{"compound": "Sb2SSe2", "system": "2D slab, two layers, turned 180°, Se over Se", "method": "HSE03", "electron affinity [eV]": 4.78}
{"compound": "BSe", "system": "2D slab, two layers, parallel, Se over Se", "method": "HSE06+D3", "electron affinity [eV]": 2.72}
{"compound": "CaMgSbI", "system": "2D slab, two layers, parallel, I over Ca", "method": "rVV10", "electron affinity [eV]": 3.76}
{"compound": "SnAt2", "system": "2D slab", "method": "sX-LDA", "electron affinity [eV]": 4.12}
{"compound": "GaSe", "system": "sheet, two layers, parallel, Se over Se", "method": "r²SCAN+D4", "electron affinity [eV]": 3.74}
{"compound": "Te2As2S", "system": "2D slab, two layers, parallel, Te over S", "method": "v2-sregTM", "electron affinity [eV]": 3.99}
{"compound": "VSe2H", "system": "sheet, two layers, turned 180°, Se over H", "method": "r²SCAN+D3(BJ)", "electron affinity [eV]": 4.44}
{"compound": "PbAt2", "system": "sheet", "method": "HSE12", "electron affinity [eV]": 3.62}
{"compound": "ZnSnO3", "system": "2D slab, two layers, parallel, O over Zn", "method": "HSE06+D3(BJ)", "remark": "doubtful", "electron affinity [eV]": 5.68}
{"compound": "Te2Se", "system": "sheet, two layers, parallel, Te over Te", "method": "LDA", "remark": "doubtful: a label or description may not fit the structure that was computed", "electron affinity [eV]": 5.40}
{"compound": "Mg2Ga2S5", "system": "2D slab, two layers, parallel, S over Ga", "method": "r²SCAN+D4", "electron affinity [eV]": 3.85}
{"compound": "Po3Bi2", "system": "2D slab", "method": "r²SCAN+D3(BJ)", "electron affinity [eV]": 4.34}
{"compound": "GaTeSiAs", "system": "2D slab, two layers, turned 180°, Te over Si", "method": "HSE12", "remark": "doubtful", "electron affinity [eV]": 4.38}
{"compound": "SnZnS2", "system": "sheet", "method": "rVV10", "remark": "doubtful", "electron affinity [eV]": 3.30}
{"compound": "NiO2", "system": "2D slab, two layers, parallel, O over a deeper O", "method": "LDA", "electron affinity [eV]": 7.17}
{"compound": "ordered InSe0.5S0.5", "system": "2D slab, two layers, turned 180°, S over Se", "method": "r²SCAN+rVV10", "remark": "doubtful", "electron affinity [eV]": 4.31}
{"compound": "SrH2S2", "system": "2D slab, two layers, turned 180°, H over H", "method": "PBEsol+D3(BJ)", "electron affinity [eV]": 1.39}
{"compound": "LaFI2", "system": "2D slab, two layers, turned 180°, I over La", "method": "rev-vdW-DF2", "electron affinity [eV]": 3.98}
{"compound": "Sb2S2Te", "system": "sheet, two layers, turned 180°, S over S", "method": "HSE06+D3", "electron affinity [eV]": 4.71}
{"compound": "ordered AgBr0.5I0.5", "system": "2D slab, two layers, parallel, I over a hollow", "method": "LDA", "remark": "doubtful", "electron affinity [eV]": 5.16}
{"compound": "NbS2H", "system": "2D slab, two layers, turned 180°, S over S", "method": "TASK", "electron affinity [eV]": 4.09}
{"compound": "Sc2Se3", "system": "sheet, two layers, turned 180°, Se over a deeper Se", "method": "rev-vdW-DF2", "electron affinity [eV]": 5.08}
{"compound": "Po2Bi2S", "system": "2D slab, two layers, parallel, Po over Po", "method": "r²SCAN+D4", "electron affinity [eV]": 4.29}
{"compound": "Ca2In2S5", "system": "sheet, two layers, parallel, S over In", "method": "rVV10", "electron affinity [eV]": 5.23}
{"compound": "CrSCl", "system": "2D slab, two layers, turned 180°, Cl over Cl", "method": "HSE06", "remark": "doubtful", "electron affinity [eV]": 5.49}
{"compound": "SiS2", "system": "2D slab, two layers, parallel, S over a deeper S", "method": "HSE12s", "electron affinity [eV]": 4.82}
{"compound": "ZrSeHI", "system": "sheet, two layers, parallel, Se over Zr", "method": "HLE17", "remark": "doubtful", "electron affinity [eV]": 4.01}
{"compound": "SnGeTe2", "system": "sheet", "method": "vdW-DF2", "remark": "doubtful", "electron affinity [eV]": 4.33}
{"compound": "ordered GaTe0.5Se0.5", "system": "2D slab, two layers, turned 180°, Se over Ga", "method": "HSEsol", "remark": "doubtful", "electron affinity [eV]": 3.63}
{"compound": "Pb2Bi2S5", "system": "2D slab, two layers, parallel, S over Bi", "method": "r²SCAN+rVV10", "electron affinity [eV]": 5.20}
{"compound": "SnHgSe2", "system": "2D slab, two layers, parallel, Se over Se", "method": "PBEsol+D3", "remark": "doubtful", "electron affinity [eV]": 4.32}
{"compound": "InGaSSe2", "system": "2D slab", "method": "r²SCAN-L", "remark": "doubtful", "electron affinity [eV]": 4.00}